Calculated properties

Crystal; Symmetry; Case; Functional; Density of states N(E) averaged over approximately E_F ± 0.4 eV [states/eV per atom]
Al₂GeSnSr₃; Imm2, No. 44; neutral Al-on-Sn antisite (Al_Sn), supercell size: 35 atoms; MVS; 0.249